First-principles data

At the strained cells' stresses (r²SCAN) level, RaNb8O14 (Pbam, No. 55) shows a longitudinal modulus, as AMSET was given it of 344 GPa.